Calculated properties

Ti4MnSe8 (space group R-3m) was studied in r2SCAN (remark: doubtful), where its DOS near E$_F$ (about ±0.4 eV) equals 0.466 states/eV per atom and its degree of spin polarisation around E$_F$ equals -45.42 %.
Within vdW-DF2, tetragonal Ni2CoMgN (space group P4/mmm) is found to have a DOS near E$_F$ (about ±0.4 eV) of 0.730 states/eV per atom, a degree of spin polarisation around E$_F$ of -23.73 % and a maximum spin magnetic moment on a single atom of 1.190 μB.
A neutral Hf vacancy (15-fold site) in Hf3InN (space group Cmcm) (30-atom cell) was studied in r2SCAN+D3(BJ)-ATM, where its DOS near E$_F$ (about ±0.4 eV) equals 0.503 states/eV per atom.
Within PBEsol, Pd7Cu5 (space group C2/m) is found to have a DOS near E$_F$ (about ±0.4 eV) of 1.068 states/eV per atom.
Within r2SCAN, neutral Ga on the La site (Ga$_\text{La}$) in Ga$_2$LaSc$_2$ (space group No. 139) (supercell size: 25 atoms) is found to have a DOS near E$_F$ (about ±0.4 eV) of 0.967 states/eV per atom.
S$_8$Sn$_3$V (space group No. 166) was studied in AM05, where its DOS near E$_F$ (about ±0.4 eV) equals 0.429 states/eV per atom, its degree of spin polarisation around E$_F$ equals 57.99 % and its maximum spin magnetic moment on a single atom equals 0.908 μB.
Within PBEsol, an Ir-for-Al substitution (Ir$_\text{Al}$) (site 3 of 3) in Al$_5$W (space group No. 182) (site fraction 1/30) is found to have a DOS near E$_F$ (about ±0.4 eV) of 0.289 states/eV per atom.
AgSe$_2$Yb (space group No. 19) was studied in HSE06, where its DOS near E$_F$ (about ±0.4 eV) equals 0.670 states/eV per atom.
NbMo3S2Se6 (space group P3m1) was studied in LDA, where its DOS near E$_F$ (about ±0.4 eV) equals 0.239 states/eV per atom.
An Er-for-Hf substitution (Er$_\text{Hf}$) (4-fold site) in Hf$_3$Si$_2$ (space group No. 127) (doped with 8.33% erbium) was studied in HSE06 (remark: doubtful: the cell isn't fully relaxed), where its DOS near E$_F$ (about ±0.4 eV) equals 0.543 states/eV per atom, its degree of spin polarisation around E$_F$ equals -5.49 %, its M$_{tot}$ per cell equals 3.921 μB and its maximum spin magnetic moment on a single atom equals 3.095 μB.
Within BLYP, V6RhGa (space group Pm-3) is found to have a DOS near E$_F$ (about ±0.4 eV) of 1.146 states/eV per atom.
Within HSE12s, Cd substituting for Cu (6-fold site) in LaCu7O12 (space group Im-3) (1 in 14) (remark: doubtful: the cells may be in different spin or electronic states, so their differences needn't come from the stated change) is found to have a DOS near E$_F$ (about ±0.4 eV) of 0.135 states/eV per atom.
Ge$_3$Sn (space group No. 2) was studied in BEEF-vdW, where its DOS near E$_F$ (about ±0.4 eV) equals 0.079 states/eV per atom.
Within optB88-vdW, Ge$_4$HfLa$_2$Pt$_3$ (space group No. 21) is found to have a DOS near E$_F$ (about ±0.4 eV) of 0.395 states/eV per atom.
Within LDA, a Te-for-S substitution (Te$_\text{S}$) (site 6 of 7) in Mo$_3$S$_7$SeTi (space group No. 6) (site fraction 1/28) is found to have a DOS near E$_F$ (about ±0.4 eV) of 0.336 states/eV per atom.
A neutral Mg vacancy in MgSc3N (space group Pm-3m) (35-atom cell) was studied in BEEF-vdW, where its DOS near E$_F$ (about ±0.4 eV) equals 0.876 states/eV per atom.
Within r2SCAN, AlBa$_2$ (space group No. 189) is found to have a DOS near E$_F$ (about ±0.4 eV) of 1.147 states/eV per atom.
Within PBEsol, a Sc-for-Zr substitution (Sc$_\text{Zr}$) (8-fold site) in Pb$_3$Zr$_5$ (space group No. 193) (site fraction 1/20) is found to have a DOS near E$_F$ (about ±0.4 eV) of 0.726 states/eV per atom.
Si substituting for Ga (next to 6 Mg and 3 Sc) in MgScGa (space group P31m) (1 in 9) was studied in LDA, where its DOS near E$_F$ (about ±0.4 eV) equals 0.545 states/eV per atom.
A neutral vacant Ag site (Va$_\text{Ag}$) (next to 7 Ag and 5 Al) in Ag$_4$Al$_3$ (space group No. 71) (supercell size: 35 atoms) was studied in PBEsol, where its DOS near E$_F$ (about ±0.4 eV) equals 0.289 states/eV per atom.
A neutral N interstitial in Ti2Ir9Ni (space group P4/mmm) (48-atom cell) was studied in r2SCAN, where its DOS near E$_F$ (about ±0.4 eV) equals 0.862 states/eV per atom.
A neutral vacant Nb site (Va$_\text{Nb}$) (next to 3 Cu, 1 Ru and 4 W) in CuNb$_4$RuW$_2$ (space group No. 166) (supercell size: 32 atoms) was studied in r2SCAN, where its DOS near E$_F$ (about ±0.4 eV) equals 0.591 states/eV per atom.
Neutral Sc on the Ir site (Sc$_\text{Ir}$) in Ge$_2$Ir$_3$Sc$_3$Si (space group No. 157) (supercell size: 27 atoms) was studied in rMS-RPBEl, where its DOS near E$_F$ (about ±0.4 eV) equals 0.299 states/eV per atom.
Within MS1, Sb substituting for As in La2AsSe (space group I41/amd) (1 in 8) is found to have a DOS near E$_F$ (about ±0.4 eV) of 0.406 states/eV per atom.
A neutral Co vacancy in Co3Ni (space group P63/mmc) (24-atom cell) was studied in vdW-DF-cx, where its DOS near E$_F$ (about ±0.4 eV) equals 0.991 states/eV per atom, its degree of spin polarisation around E$_F$ equals -55.23 %, its M$_{tot}$ per cell equals 31.35 μB and its maximum spin magnetic moment on a single atom equals 1.659 μB.
Within vdW-DF3-opt2, PRuSr (space group No. 129) is found to have a DOS near E$_F$ (about ±0.4 eV) of 0.531 states/eV per atom.
A neutral Si vacancy (site 5 of 6) in Ir3Ni5Si8 (space group Cm) (32-atom cell) was studied in PBEsol, where its DOS near E$_F$ (about ±0.4 eV) equals 0.302 states/eV per atom.
BN$_2$Zr$_4$ (space group No. 63) was studied in optB88-vdW, where its DOS near E$_F$ (about ±0.4 eV) equals 0.449 states/eV per atom.
A two-dimensional (2D) nanosheet of CuO$_4$Sn$_3$ was studied in LDA, where its DOS near E$_F$ (about ±0.4 eV) equals 0.135 states/eV per atom.
Pd$_3$Pt$_3$Ti$_2$ (space group No. 194) was studied in HSE06, where its DOS near E$_F$ (about ±0.4 eV) equals 0.192 states/eV per atom.
Ca substituting for Sc in K2ScRuO6 (space group Fm-3m) (1 in 4) was studied in PBEsol, where its DOS near E$_F$ (about ±0.4 eV) equals 0.374 states/eV per atom.
Co$_5$Sn$_7$ (space group No. 107) was studied in HSE06, where its DOS near E$_F$ (about ±0.4 eV) equals 0.333 states/eV per atom.